r2SCAN meta-GGA predicts that Al₂CoS₄ (space group No. 227) has an energy of formation of -1.05 eV per atom.

r²SCAN+rVV10 gives Sn₂La₆NF (space group No. 225) an energy of formation of -1.39 eV per atom.

r2SCAN meta-GGA predicts that Ni₅SrSb₂ (space group No. 71) has an energy of formation of -0.18 eV per atom.

r2SCAN meta-GGA gives AlAg₂F₅ (space group No. 63) an energy of formation of -2.51 eV per atom.